Computed values

- Y2GaN3 (space group P-3m1), at 10 GPa: PET-OMat-S (machine-learned potential) elastic constant C44 79.31 GPa
- 3C-SiC: PET-OMat-S (machine-learned potential) energy relative to the R3m structure -4.63 meV/atom